Compound	Symmetry	System	Functional	Remark	Result
U2PtC2 (110) surface	I4/mmm	thickness t = 9.8 Å	DFT (LDA)	-	surface energy per unit area 1.76 J m-2
La2FeAlO6	C2/m	-	r²SCANh	doubtful	calculated max. energy gap near E_F 2.940 eV
Te2O3F2	P-1	2D sheet, 2 monolayers	HSE06+D3	-	electron affinity 3.26 eV
Zr8C4O	P-4m2	neutral point defect v_C (site 1 of 3), calculated in a cell of 26 atoms	hybrid DFT (HSE06)	-	mean density of states in a window of roughly ±0.4 eV centred on E_F 0.395 states/eV per atom
Co5Ge3	P63/mcm	(10-11) surface, 7.4 Å film	hybrid DFT (HSE06)	-	mean density of states in a window of roughly ±0.2 eV centred on E_F 0.147 states/eV per atom; near-E_F spin polarization 93.67 %; largest on-site spin moment 1.889 μ_B
CASN (100) surface	P21	thickness t = 14.7 Å	hybrid DFT (HSE06)	-	surface energy per unit area 1.56 J m-2
CuInGa4O8	F-43m	neutral point defect Cu_Ga, calculated in a cell of 28 atoms	DFT (r2SCAN)	-	mean density of states in a window of roughly ±0.4 eV centred on E_F 0.186 states/eV per atom; near-E_F spin polarization -84.83 %; total magnetic moment per cell 2.001 μ_B; largest on-site spin moment 0.666 μ_B
MgRh2In	P4/mmm	neutral point defect v_In, calculated in a cell of 32 atoms	LDA+SOC	-	mean density of states in a window of roughly ±0.4 eV centred on E_F 0.596 states/eV per atom
pyrite-type GeN2 (110) surface	-	thickness t = 9.9 Å	DFT (LDA)	doubtful: it includes the strain energy of another functional's geometry	surface energy per unit area 2.77 J m-2
V3CoNi2Si3	P3m1	neutral point defect Va_Ni (next to 1 Si and 7 V), calculated in a cell of 36 atoms	PBEsol+DMFT	-	largest screened d-shell local moment in the paramagnetic phase 1.510 μ_B; largest unscreened (instantaneous) d-shell local moment 2.342 μ_B
NiAl6 (11-20) surface	R-3	thickness t = 11.0 Å	DFT (r2SCAN)	-	mean density of states in a window of roughly ±0.2 eV centred on E_F 0.363 states/eV per atom
Sn4Ge9Si3	P1	neutral point defect v_Si (next to 3 Ge and 1 Sn), vs. pure elements, 32 atoms/cell	hybrid DFT (HSE06)	doubtful: it includes the strain energy of another functional's geometry	energy of formation 1.90 eV